| crystal | system | method | remark | result |
|---|---|---|---|---|
| oxygen at an interstitial site near the junction of monoclinic-phase ZrO2(001) and amorphous SiO2 | depth of 4.1 Å in amorphous SiO2 from interface 1, 2 Si neighbor(s) in charge state 0, 2 Si neighbor(s) in charge state -2 | HSE06 | one site in one model; the defect moves or rebonds away from this site | integrated spin density in charge state 0 0.00 μB; shortest bond distance from the O atom, to a neighbouring Si, charge state 0 1.611 Å; IAO partial charge on O (charge state 0) -0.93 e |
| bare tetragonal SrTiO3(001), SrO-ended | ordered monolayer of the carboxylic acid C19H38O2 (R-COOH → RCOO* + H*, R = octadecyl, H* on a surface anion), 3.3 molecules per nm², 1 per cell | optB88-vdW on rev-vdW-DF2 geometries | this kind of calculation missed its lab check; such changes were mostly too negative | coating-induced vacuum level shift without band bending 1.52 eV |
| intermediate 1 for oxidative attack of H2O2 on the Al-As bond of AlCl2(H2O)-AsH2 (AlAs model cluster) in aqueous solution | 3 further explicit waters, etchant at 1 mol/L, multistep oxidation; at this point: with the bond whole and no new group other than water on the metal | ωB97M-V/SMD//B3LYP-D4 | - | WBI of the Al–As bond to the leaving group 0.37; charge of the central Al in Knizia's intrinsic atomic orbital scheme 1.12 e; partial charge on the leaving arsenic from intrinsic atomic orbital analysis 0.26 e |
| amorphous In-Zn oxide (In:Zn = 2:1) | O atom (bonded to 2 In and 2 Zn; 3.89 Å from the defect) at an O vacancy (charge 0; the missing O was bonded to 3 In and 1 Zn; nearest metals In at 1.6 Å, In at 2.1 Å, In at 2.4 Å, Zn at 2.7 Å and In at 3.7 Å) | LAK on r²SCAN geometries | such values missed their lab check; a learned potential made the glass; it may ionize in a larger cell | NQCC C_Q for ¹⁷O -1.03 MHz |
| reaction Al(CH3)3* → Al(CH3)2* + CH3* on Al/Sc-terminated Al3Sc(111) precovered with 2.5 (MeCp) per nm² | surface cell area 2.03 nm² | r²SCAN+rVV10//rev-vdW-DF2 | the same calculation in rev-vdW-DF2 missed its lab check on clean surfaces' barriers; the surface itself rearranges; the layer rearranges into a higher form than its reference, and a lower one may exist; may include a further rebuilding of the surface | transition-state energy relative to the adsorbed reactant 0.39 eV; reverse reaction barrier with respect to separately adsorbed products 0.56 eV |
| α-alumina | V_O–Y_Al pair, N↑ − N↓ equivalent to 0 μB at q = 0 and 1 μB at q = -1 | DD-r²SCAN | such barriers missed their lab check, and real ones can be far lower | ΔEb for electron capture, q = 0 (classical, from potential energy curves along the configuration coordinate) 0.12 eV; Marcus electron-capture barrier, q = 0 0.13 eV |
| clean InP(001)-2×4 mixed-dimer model | reaction InCl(g) → InCl* (adsorption of a growth species), 2.77 nm² supercell | r²SCAN+rVV10 | charges from the smooth valence density | Bader charge of the adsorbed In atom 0.59 e; Bader charge of the adsorbed Cl atom -0.68 e |
| the reaction N2H4* → 2 NH2* on Mo(321) precovered with 1.2 C6H6 per nm² | 1.67 nm² cell | harmonic transition-state theory on rev-vdW-DF2 | this method missed its lab check on clean surfaces' barriers; no saddle was found on the path | log10(k1/s⁻¹), forward step, T = 200 °C 12.3; log10(k1/s⁻¹), forward step, T = 300 °C 12.5; log10(k1/s⁻¹), forward step, T = 400 °C 12.7; log₁₀(k_−1/s⁻¹), reverse step, per site with θ = 1 for each reacting adsorbate, T = 300 °C -19.2 |